SiO2(101) (α-cristobalite, single SiOH: 4.9 nm⁻²), N atom (in C9H23HfN3; bonded to 2 C and Hf; accepting an H bond from O; one of 2 alike) of the adsorbed product of the step O-Hf(NEtMe)3* + H → O-Hf(NEtMe)2(NMeCHMe)* + H2 (earlier: Hf(NEtMe)4 binds at O-H and loses NEtMe as HNEtMe), coverage 0.61 per nm²
functional: HSE06 ΔSCF on r2SCAN+rVV10 geometries
remark: its lab check passed, but had no case like this; the product may have lower forms
N 1s XPS peak position on a binding-energy scale zeroed at the adsorbate-free surface's vacuum level and calibrated with one measured line: 403.14 eV

β-Si3N4(0001) with 6.0 NH2 and 6.0 NH per nm², surface N atom (bonded to 3 H and Si; donating an H bond to N, donating an H bond to O; level with the adsorbate-free surface's top heavy atom) beside reacted CF3COOH (split into C2F3O2 (with no bond to the surface) and H (on N)), coverage 0.67 per nm²
functional: r2SCAN ΔSCF on r2SCAN+rVV10 geometries
remark: its lab check passed, but had no case like this; other products may be lower
N 1s XPS peak position on a binding-energy scale zeroed at the adsorbate-free surface's vacuum level and calibrated with one measured line: 404.28 eV
XPS chemical shift of N 1s from the substrate component: 3.86 eV
ΔBE_initial(N 1s) vs. substrate peak: 2.80 eV
final-state contribution to the N 1s core-level shift relative to the substrate peak: 1.06 eV